Calculated properties

r2SCAN+rVV10 predicts that fluorinated monoclinic HfO<sub>2</sub> (001) surface with 7.6 F in bridging sites per nm², after 5.7 HF per nm² adsorbed (1.05 nm² cell) (remark: a rebuilt layer, which a real surface needn't reach; from a provisional projection; the starting surface has a lower form) has a baseline mean ICOHP per surviving O–Hf back bond, prior to modification, surface O that goes on to bond 1 added H of -7.29 eV and a mean ICOHP of remaining oxygen–hafnium back bonds after the modification at surface O attached to 1 added H of -4.87 eV.